Computed values

| compound | case | functional | remark | reactive chemisorption energy, gas-phase reference (negative = exothermic) [eV] |
|---|---|---|---|---|
| ZrCl<sub>4</sub>/amorphous HfO<sub>2</sub> adsorption system with a bare substrate | coverage 0.84 per nm², reacted: split into ZrCl3 (on Hf and O) and Cl (on Hf), 1 Zr-Cl bond opened | ωB97M-V//r²SCAN+rVV10 | not checked against measurements; one small patch, and a learned potential made the glass; other products may be lower | -4.16 |